DFT results

DFT-r2SCAN predicts that Ga incorporated on the Al sublattice neighboring Mg incorporated on the Al sublattice in sapphire (alumina) (charge -1) has a mean Bader charge per atom for 2 O atoms lying 1.4 Å from the defect center of -1.56 e, a Bader charge on a single O atom at 2.3 Å from the defect centre, the lower of 2 distinct values there of -1.67 e, a Bader charge on a single O atom at 2.3 Å from the defect centre, the higher of 2 distinct values there of -1.61 e, a Bader charge on a single O atom at 2.6 Å from the defect centre, the lower of 2 distinct values there of -1.66 e, a Bader charge on a single O atom at 2.6 Å from the defect centre, the higher of 2 distinct values there of -1.58 e and a Q_Al (Bader, single atom at r = 2.7 Å from the defect centre) of 2.52 e.
r2SCAN on r2SCAN+rVV10 geometries predicts that a surface O atom (bonded to 2 H and Zn; donating an H bond to O; 0.6 Å above the adsorbate-free surface's top heavy atom) beside intact adsorbed CO2 on hydroxylated wurtzite ZnO(0001) surface with 5.6 OH per nm² in bridge sites (coverage 0.92 per nm²) (remark: the slab has an unscreened polarization field; a bond of the surface opens) has an initial-state Bader charge of O (no core hole) of -1.31 e and a Bader atomic charge q(O) in the core-hole final state, hole charge counted of -0.81 e.
r2SCAN on r2SCAN+rVV10 geometries gives an O atom (bonded to 3 Pt of the surface) of reacted O3 (split into O2 (on Pt) and O (on Pt)) on clean Pt(111) surface (coverage 0.94 per nm²) (remark: other products may be lower) an initial-state Bader charge of O (no core hole) of -0.71 e, a Bader atomic charge q(O) in the core-hole final state, hole charge counted of -0.60 e and a Bader electrons gained by the adsorbate upon core-hole creation (overestimates the charge transfer) of 0.90.
r2SCAN on r2SCAN+rVV10 geometries predicts that an O atom (in OH; bonded to H, and to S of the surface; accepting an H bond from S, donating an H bond to S) of reacted atomic O (turned into OH (with H from the slab, on S)) on zinc-blende ZnS(110) with one H₂S per top-layer Zn, one third dissociated to SH + H (coverage 0.82 per nm²) (remark: the surface is metastable, as it has a lower form; other products may be lower; less sure, as electrons probably drifted into a level that the hole pulls down) has a Bader atomic charge q(O) in the core-hole final state, hole charge counted of -0.74 e and a Bader electrons gained by the adsorbate upon core-hole creation (overestimates the charge transfer) of 0.49.